{"compound": "wurtzite GaN", "space_group": "P63mc", "system": "N on Ga's site, charge -2, spin 1, about C1 symmetry, nucleus: N with 1 N at 1.27 Å and 1 Ga at 1.91 Å, part of the defect and with the most spin", "method": "PBEsol on HSE06 geometries", "remark": "the state is in doubt; the ground state is unsure", "¹⁴N Fermi contact hyperfine constant [MHz]": 29.4, "¹⁴N anisotropic hyperfine constant b (A∥ = a + 2b) [MHz]": -13.0, "¹⁴N nuclear quadrupole coupling constant [MHz]": -0.48, "spin density integrated over the atom's Voronoi cell [electrons]": 0.945}
{"compound": "wurtzite AlN", "space_group": "P63mc", "system": "Ge on Al's site next to a vacancy of N, charge +1, spin 1/2, about Cs symmetry, nucleus: N with 4 Al at 1.86 to 1.92 Å, 4.36 Å from the atom with the most spin, mean of 2 alike", "method": "PBEsol on HSE06 geometries", "¹⁴N Fermi contact hyperfine constant [MHz]": 8.56, "¹⁴N anisotropic hyperfine constant b (A∥ = a + 2b) [MHz]": 1.22, "¹⁴N nuclear quadrupole coupling constant [MHz]": 0.37, "spin density integrated over the atom's Voronoi cell [electrons]": 0.027}
{"compound": "hexagonal BN", "system": "oxygen–vacancy complex (ON–VB), at the measured lattice, charge -1, spin 1/2, about C2v symmetry, nucleus: N with 2 B at 1.39 to 1.40 Å, with the most spin, mean of 2 alike", "method": "DD-PBE0 on HSE06 geometries", "¹⁴N Fermi contact hyperfine constant [MHz]": 102, "¹⁴N anisotropic hyperfine constant b (A∥ = a + 2b) [MHz]": 22.1, "¹⁴N nuclear quadrupole coupling constant [MHz]": -0.80, "spin density integrated over the atom's Voronoi cell [electrons]": 0.447}
{"compound": "β-Si3N4", "space_group": "P63/m", "system": "Ge on Si's site next to P on Si's site, charge 0, spin 1/2, about C1 symmetry, nucleus: N with 1 P at 1.57 Å, 1 Si at 1.72 Å and 1 Ge at 2.02 Å, 2.02 Å from the atom with the most spin", "method": "DD-PBE0 on HSE06 geometries", "remark": "this charge is never the stable one", "¹⁴N Fermi contact hyperfine constant [MHz]": 119, "¹⁴N anisotropic hyperfine constant b (A∥ = a + 2b) [MHz]": 5.29, "¹⁴N nuclear quadrupole coupling constant [MHz]": -2.43, "spin density integrated over the atom's Voronoi cell [electrons]": 0.154}
{"compound": "GaAs", "system": "nitrogen–sulfur complex (NAs–SAs), charge 0, spin 1/2, about Cs symmetry, nucleus: N with 4 Ga at 2.04 to 2.08 Å, part of the defect, 2.08 Å from the atom with the most spin", "method": "PBEsol on HSE06 geometries", "remark": "this charge is never the stable one; probably depends on the cell's size", "¹⁴N Fermi contact hyperfine constant [MHz]": 90.9, "¹⁴N anisotropic hyperfine constant b (A∥ = a + 2b) [MHz]": 1.40, "¹⁴N nuclear quadrupole coupling constant [MHz]": -0.26, "spin density integrated over the atom's Voronoi cell [electrons]": 0.073}
{"compound": "baddeleyite-type HfO₂", "system": "calcium–nitrogen complex (CaHf–NO), charge +2, spin 1/2, on the O site with 3 Hf at a mean 2.08 Å, about C1 symmetry, nucleus: N with 2 O at 1.35 to 1.36 Å, 2 Hf at 2.38 to 2.60 Å and 1 Ca at 2.49 Å, part of the defect and with the most spin", "method": "PBEsol on HSE06 geometries", "¹⁴N Fermi contact hyperfine constant [MHz]": 25.0, "¹⁴N anisotropic hyperfine constant b (A∥ = a + 2b) [MHz]": 33.4, "¹⁴N nuclear quadrupole coupling constant [MHz]": 4.83, "spin density integrated over the atom's Voronoi cell [electrons]": 0.552}
{"compound": "theta-Al₂O₃", "system": "nitrogen–vacancy complex (NO–VO), charge 0, spin 1/2, on the O site with 3 Al at a mean 1.83 Å and the O site with 4 Al at a mean 1.93 Å, about Cs symmetry, nucleus: N with 4 Al at 1.83 to 1.92 Å, part of the defect, 4.12 Å from the atom with the most spin", "method": "PBEsol on HSE06 geometries", "remark": "this charge is never the stable one", "¹⁴N Fermi contact hyperfine constant [MHz]": 10.2, "¹⁴N anisotropic hyperfine constant b (A∥ = a + 2b) [MHz]": 1.98, "¹⁴N nuclear quadrupole coupling constant [MHz]": 1.17, "spin density integrated over the atom's Voronoi cell [electrons]": 0.041}